* rhombohedral Ge3 N8 Si1 Sn2 [R-3m, #166]: PBEsol formation energy referenced to the R-3m phases of Ge3Si3N8 and Ge3Sn3N8 -10.91 meV atom⁻¹